1. SnTi₂Zn (I4/mmm): r²SCAN occupation n_5p per Sn atom 3.5, mean energy of the filled tin 5p states measured from the Fermi level -3.36 eV
2. Ba₂CeP₄Pa (P2/m): r²SCAN+rVV10 occupation n_5f per Pa atom 1.5, mean energy of the filled protactinium 5f states measured from the Fermi level -1.57 eV, occupation n_3p per P atom 4.1, mean energy of the filled phosphorus 3p states measured from the Fermi level -2.09 eV
3. Ir₆MoTi (P6̄m2): r²SCAN occupation n_3d per Ti atom 2.9, mean energy of the filled titanium 3d states measured from the Fermi level -2.60 eV, occupation n_4d per Mo atom 5.2, mean energy of the filled molybdenum 4d states measured from the Fermi level -3.56 eV, occupation n_5d per Ir atom 7.8, mean energy of the filled iridium 5d states measured from the Fermi level -3.71 eV
4. Ba2GeO4 (Pnma): r²SCAN occupation n_2p per O atom 5.2, normalized first moment of the occupied O 2p projected density of states about the VBM -1.39 eV
5. CoNi₂Zn₄ (I4/mmm): r²SCAN occupation n_3d per Co atom 8.2, mean energy of the filled cobalt 3d states measured from the Fermi level -1.60 eV, occupation n_3d per Ni atom 9.1, mean energy of the filled nickel 3d states measured from the Fermi level -1.80 eV, occupation n_3d per Zn atom 10, mean energy of the filled zinc 3d states measured from the Fermi level -7.30 eV
6. O₅PRbTi (Pna2₁): r²SCAN occupation n_4p per Rb atom 6.0, normalized first moment of the occupied Rb 4p projected density of states about the VBM -8.23 eV, occupation n_3d per Ti atom 1.9, normalized first moment of the occupied Ti 3d projected density of states about the VBM -2.91 eV, occupation n_3p per P atom 1.0, normalized first moment of the occupied P 3p projected density of states about the VBM -4.87 eV
7. CaCuS₂ScSe (Cmcm): r²SCAN occupation n_3d per Cu atom 9.7, normalized first moment of the occupied Cu 3d projected density of states about the VBM -2.38 eV, occupation n_3d per Sc atom 1.7, occupation n_4p per Se atom 5.0, normalized first moment of the occupied Se 4p projected density of states about the VBM -3.29 eV, occupation n_3p per S atom 5.0
8. Pd₄Sn₄Sr (I4/m): r²SCAN occupation n_4d per Pd atom 9.4, mean energy of the filled palladium 4d states measured from the Fermi level -3.77 eV, occupation n_5s per Sn atom 1.4, mean energy of the filled tin 5s states measured from the Fermi level -8.06 eV, occupation n_5p per Sn atom 2.8, mean energy of the filled tin 5p states measured from the Fermi level -3.58 eV
9. CaCuSi2 (P21/m): r²SCAN occupation n_3d per Cu atom 9.7, mean energy of the filled copper 3d states measured from the Fermi level -3.85 eV, occupation n_3p per Si atom 3.4, mean energy of the filled silicon 3p states measured from the Fermi level -3.40 eV
10. LaOF (Pnma): r²SCAN occupation n_5d per La atom 1.1, normalized first moment of the occupied La 5d projected density of states about the VBM -2.10 eV, occupation n_4f per La atom 0.2, normalized first moment of the occupied La 4f projected density of states about the VBM -1.08 eV, occupation n_2p per O atom 4.8, normalized first moment of the occupied O 2p projected density of states about the VBM -0.77 eV
11. CoRhPd4 (C2/m): r²SCAN occupation n_3d per Co atom 7.6, mean energy of the filled cobalt 3d states measured from the Fermi level -2.91 eV, occupation n_4d per Rh atom 8.2, mean energy of the filled rhodium 4d states measured from the Fermi level -2.63 eV, occupation n_4d per Pd atom 9.3, mean energy of the filled palladium 4d states measured from the Fermi level -2.97 eV
12. Bi₆PdPt (C2/m): r²SCAN+rVV10 occupation n_4d per Pd atom 9.3, mean energy of the filled palladium 4d states measured from the Fermi level -3.61 eV, occupation n_5d per Pt atom 9.0, mean energy of the filled platinum 5d states measured from the Fermi level -3.75 eV, occupation n_6s per Bi atom 1.8, mean energy of the filled bismuth 6s states measured from the Fermi level -11.11 eV
13. HI₂Na (Pnma): r²SCAN+rVV10 occupation n_1s per H atom 0.8, normalized first moment of the occupied H 1s projected density of states about the VBM -5.26 eV, occupation n_5p per I atom 5.4, normalized first moment of the occupied I 5p projected density of states about the VBM -1.10 eV
14. Fe3B7O13F (R3c): r²SCAN+U occupation n_3d per Fe atom 6.2, normalized first moment of the occupied Fe 3d projected density of states about the VBM -3.30 eV, occupation n_2p per B atom 1.1, normalized first moment of the occupied B 2p projected density of states about the VBM -6.99 eV, occupation n_2p per O atom 5.0, normalized first moment of the occupied O 2p projected density of states about the VBM -4.79 eV
15. InMgO₄Rh (P4₁22): r²SCAN occupation n_5s per In atom 0.6, normalized first moment of the occupied In 5s projected density of states about the VBM -5.98 eV, occupation n_5p per In atom 0.7, normalized first moment of the occupied In 5p projected density of states about the VBM -4.93 eV, occupation n_4d per Rh atom 7.3, normalized first moment of the occupied Rh 4d projected density of states about the VBM -2.12 eV
16. LaYSc2Se4 (P2/m): r²SCAN occupation n_5d per La atom 2.3, occupation n_4f per La atom 0.2, mean energy of the filled lanthanum 4f states measured from the Fermi level -2.34 eV, occupation n_4d per Y atom 2.1, occupation n_3d per Sc atom 1.9, mean energy of the filled scandium 3d states measured from the Fermi level -3.09 eV
17. Nd2Co(SO4)2(TeO3)2 (P-1): r²SCAN+U occupation n_5p per Te atom 1.9, normalized first moment of the occupied Te 5p projected density of states about the VBM -4.41 eV, occupation n_3p per S atom 1.2, normalized first moment of the occupied S 3p projected density of states about the VBM -7.09 eV, occupation n_2p per O atom 4.9, normalized first moment of the occupied O 2p projected density of states about the VBM -3.35 eV
18. FeNiO₄Sn (Imma): r²SCAN+U occupation n_3d per Ni atom 8.2, normalized first moment of the occupied Ni 3d projected density of states about the VBM -3.44 eV, occupation n_3d per Fe atom 6.2, normalized first moment of the occupied Fe 3d projected density of states about the VBM -3.44 eV, occupation n_5s per Sn atom 0.7, normalized first moment of the occupied Sn 5s projected density of states about the VBM -7.94 eV
19. CoCsSe₃Zr (P2₁/m): r²SCAN+rVV10 occupation n_5p per Cs atom 6.0, normalized first moment of the occupied Cs 5p projected density of states about the VBM -9.23 eV, occupation n_3d per Co atom 7.7, normalized first moment of the occupied Co 3d projected density of states about the VBM -2.18 eV, occupation n_4d per Zr atom 2.8, occupation n_4p per Se atom 4.8
20. Ca₄Ga₃Sn (Pmm2): r²SCAN occupation n_4s per Ga atom 1.4, mean energy of the filled gallium 4s states measured from the Fermi level -5.95 eV, occupation n_4p per Ga atom 2.9, mean energy of the filled gallium 4p states measured from the Fermi level -1.66 eV, occupation n_5s per Sn atom 1.5, mean energy of the filled tin 5s states measured from the Fermi level -7.24 eV
21. SbSiSe3 (R-3): r²SCAN+rVV10 occupation n_5s per Sb atom 2.0, normalized first moment of the occupied Sb 5s projected density of states about the VBM -8.71 eV, occupation n_5p per Sb atom 2.4, occupation n_3p per Si atom 2.4, occupation n_4p per Se atom 4.4, normalized first moment of the occupied Se 4p projected density of states about the VBM -3.30 eV
22. CoGe₂Ni₃ (P1̄): r²SCAN occupation n_4p per Ge atom 3.1, mean energy of the filled germanium 4p states measured from the Fermi level -4.35 eV
23. Ni₄Sn₃Y₂ (Cmce): r²SCAN occupation n_5p per Sn atom 3.0, mean energy of the filled tin 5p states measured from the Fermi level -3.55 eV
24. Ag₄Au₂Ga (Cmmm): r²SCAN occupation n_4p per Ga atom 2.6, mean energy of the filled gallium 4p states measured from the Fermi level -3.97 eV
25. Cu₅InSi (P4/mmm): r²SCAN occupation n_3p per Si atom 3.5, mean energy of the filled silicon 3p states measured from the Fermi level -4.06 eV
26. C₂₀H₂₂F₄O₆S₂ (C2): r²SCAN+rVV10 occupation n_3p per S atom 1.5, normalized first moment of the occupied S 3p projected density of states about the VBM -6.69 eV, occupation n_2p per F atom 5.3, normalized first moment of the occupied F 2p projected density of states about the VBM -4.12 eV
27. Tb3Co4Sn13 (Pm-3n): r²SCAN occupation n_5p per Sn atom 2.6, mean energy of the filled tin 5p states measured from the Fermi level -3.44 eV
28. Ra3NCl3 (C2/m): r²SCAN+rVV10 occupation n_2p per N atom 5.0, normalized first moment of the occupied N 2p projected density of states about the VBM -0.25 eV, occupation n_3p per Cl atom 5.8, normalized first moment of the occupied Cl 3p projected density of states about the VBM -4.31 eV
29. CuGdSb₂ (P4/nmm): r²SCAN occupation n_5s per Sb atom 1.6, mean energy of the filled antimony 5s states measured from the Fermi level -9.61 eV, occupation n_5p per Sb atom 3.6, mean energy of the filled antimony 5p states measured from the Fermi level -3.12 eV
30. Ce₂CrN₃ (Immm): r²SCAN occupation n_5d per Ce atom 1.7, mean energy of the filled cerium 5d states measured from the Fermi level -3.20 eV, occupation n_4f per Ce atom 1.0, mean energy of the filled cerium 4f states measured from the Fermi level -1.57 eV, occupation n_3d per Cr atom 4.5, mean energy of the filled chromium 3d states measured from the Fermi level -2.30 eV
31. Si₄Sr₃ (P4₂/mnm): r²SCAN occupation n_3p per Si atom 3.4, normalized first moment of the occupied Si 3p projected density of states about the VBM -2.50 eV
32. IO₆PdRb (P312): r²SCAN occupation n_2p per O atom 4.9, normalized first moment of the occupied O 2p projected density of states about the VBM -2.69 eV